* a Si vacancy near the interface of SiO2 on the polar faces of 4H-SiC (model 4), 3.8 Å into the 4H-SiC from interface 2, the C face, (000-1), of 4H-SiC against SiO2, at a site bonded to 4 C: DFT-HSE06 (remark: one site in one model; this method missed its lab check) C-13 isotropic hyperfine constant (A_iso) on the maximum-spin atom, charge state -3 118.0 MHz
* near-interface O vacancy in Al2O3/4H-SiC(0001), 0.5 Å into the amorphous Al2O3 from interface 2, the C face, (000-1), of 4H-SiC against Al2O3, at a site bonded to 1 Al + 1 C: DFT-HSE06 (remark: one site in one model; the carrier is trapped on other atoms nearby; this method missed its lab check) C-13 isotropic hyperfine constant (A_iso) on the maximum-spin atom, charge state -1 88.5 MHz
* C on O's site with added F near the interface of amorphous Al2O3 on amorphous InGaZnO4, 1.2 Å into the amorphous InGaZnO4 from interface 1: DFT-HSE06 (remark: one site in one model; this method missed its lab check) C-13 isotropic hyperfine constant (A_iso) on the maximum-spin atom, charge state +2 93.0 MHz